Calculated properties

NbO7Y3 [Pnma, No. 62] / DFT (PBEsol) / hole effective mass m_h* harmonically averaged over directions 3.132 m_0 / G_Hill 76.88 GPa / VRH Young's modulus 194.5 GPa / Poisson's ratio from the Hill-averaged bulk and shear moduli 0.265 / longitudinal wave velocity of the polycrystalline aggregate 6.624 km/s [lab value: NbO7Y3 (Fm-3m): Young's modulus = 236 GPa]
BaH5RhSr [Imm2, No. 44], uniaxial strain ε = +1.2% along [100] / EV93 (remark: doubtful) / hole effective mass m_h* harmonically averaged over directions 3.303 m_0
Zr3TiO8 [P-43m], at 5 GPa / DFT (PBEsol) / hole effective mass m_h* harmonically averaged over directions 2.216 m_0
SrCu2O4 [I41/a] / DFT (PBEsol) (remark: doubtful) / hole effective mass m_h* harmonically averaged over directions 6.876 m_0
CS2 [P42/mnm], at 6 GPa / HISS (remark: doubtful) / hole effective mass m_h* harmonically averaged over directions 0.561 m_0
Ir5P5Ta4 [I-4, No. 82], at 4 GPa / DFT (PBEsol) / hole effective mass m_h* harmonically averaged over directions 2.151 m_0
BaBiSbO6 [P312] / mTASK (remark: doubtful) / hole effective mass m_h* harmonically averaged over directions 2.923 m_0
C6H6O7 [P212121], at 1.5 GPa / r²SCAN+D3(BJ) (remark: doubtful) / hole effective mass m_h* harmonically averaged over directions 7.857 m_0
AlGaSe3 [Pmm2, No. 25] / DFT (PBEsol) / hole effective mass m_h* harmonically averaged over directions 0.673 m_0
alpha-O5V2, +1.5% shear deformation between [001] and [010] / MS-PBEl / hole effective mass m_h* harmonically averaged over directions 2.600 m_0
C6H16Al2Cl4N2 [P-1, No. 2], at 1 GPa / r²SCAN+D3(BJ) / hole effective mass m_h* harmonically averaged over directions 2.611 m_0
SrCaMo2O8 [I-4] / BEEF-vdW / hole effective mass m_h* harmonically averaged over directions 2.662 m_0 / median optical excitation energy 7.364 eV